Simulation summary

According to DFT (LDA), Ba4PI4Br (C2/m, monoclinic) (remark: doubtful: it includes the strain energy of another functional's geometry) has a formation energy per atom of -2.04 eV per atom. According to PET-OMAD-S (machine-learned potential), HgZn3Te4 (Cm) has a volume of 29.6 A^3/atom. According to DFT-PBEsol, ordered Na0.4K0.6Br (C2/m, monoclinic) (constrained to the Na2Tl3Br5 lattice) has a calculated minimum direct energy gap of 4.107 eV. At the DFT-PBEsol level, cubic Mg2Si ([111] axis strained uniaxially by -1%) shows a minimum optical phonon frequency ω_min at the Γ point (imaginary modes negative) of 259.7 cm⁻¹. According to DFT-PBEsol, Cd4S2SeTe (Amm2, orthorhombic) has a formation energy per atom of -0.53 eV per atom. At the SG4 level, L12 Pt3In (Pm-3m, cubic) shows a density of states within about 0.2 eV of the Fermi energy of 0.751 states/eV per atom and a Fermi-surface average of v_F of 3.923 10⁵ m/s. According to DFT (LDA), LiGeP (R3m, rhombohedral) has a Hill-averaged shear modulus G_H of 29.24 GPa, an isotropic Young's modulus in the Voigt–Reuss–Hill (VRH) scheme of 72.32 GPa, an elastic modulus C11 of 124.7 GPa, an elastic modulus C12 of 23.10 GPa and an elastic modulus C13 of 22.42 GPa. According to DFT-r2SCAN, Mo3Cr5 (P4/mmm, tetragonal) has a formation energy per atom of 0.24 eV per atom. At the DFT-PBEsol level, PbO2 (C2/m, monoclinic) (+3% [010] uniaxial strain, lateral dimensions fixed) shows a calculated bandgap energy of 0.00 eV. In the lab, unstrained PbO2 (β, P42/mnm) shows an optical gap of 1.7 eV. According to SevenNet-l3i5 (machine-learned potential), Sb2O2S (C2/c, monoclinic) (remark: doubtful: it relaxed to a cell whose proportions differ from the given one's by over 8%) has a volume of 21.2 A^3/atom. At the DFT-HSE06 level, LiAgGa2S4 (I-42m) shows a minimum optical phonon frequency ω_min at the Γ point (imaginary modes negative) of 63.11 cm⁻¹. At the DFT-PBEsol level, Mg5CdTe6 (P31m) shows a static dielectric constant κ of 8.4. According to WC, Ni5Al3 (Cmmm, orthorhombic) (biaxially strained by +1% in the (010) plane) has a density of states within about 0.2 eV of the Fermi energy of 0.484 states/eV per atom. At the DFT-PBEsol level, Zn5Ag3Al4 (Cm, monoclinic) (remark: doubtful: the cell and its end members may not have kept one structure) shows a mixing enthalpy with respect to Cmcm Ag2Al and Cmcm Zn2Al of -14.31 meV per atom. According to DFT-PBEsol, ordered TiSi0.5Ge0.5 (Amm2, orthorhombic) has a density of states within about 0.2 eV of the Fermi energy of 0.379 states/eV per atom, a Fermi-surface average of v_F of 2.926 10⁵ m/s, a Hill-averaged shear modulus G_H of 85.73 GPa, an isotropic Young's modulus in the Voigt–Reuss–Hill (VRH) scheme of 215.2 GPa, a Drude plasma energy ħω_p averaged over directions of 2.625 eV and an orientation-averaged ρλ product of 27.77 10⁻¹⁶ Ω m². At the DFT-PBEsol level, NbVMo2 (F-43m) shows a density of states within about 0.2 eV of the Fermi energy of 0.715 states/eV per atom, a Fermi-surface average of v_F of 6.416 10⁵ m/s, a Hill-averaged shear modulus G_H of 82.92 GPa, an isotropic Young's modulus in the Voigt–Reuss–Hill (VRH) scheme of 222.7 GPa, an elastic modulus C11 of 406.1 GPa and an elastic modulus C12 of 151.8 GPa.